Calculated properties

ordered MgSn₀.₅Ge₀.₅As₀.₅P₁.₅ in P1 by DFT-r2SCAN => static εr 11.1
ordered Cd₀.₂₅Zn₀.₇₅Te in Pm, on the lattice of MgZn3Te4 by DFT-r2SCAN => static εr 10.2
ZnCdSSe in Cm, -0.5% biaxial strain in the (001) plane by DFT-r2SCAN => static εr 9.2
MgY2F8 in C2/m by DFT-r2SCAN => static εr 8.3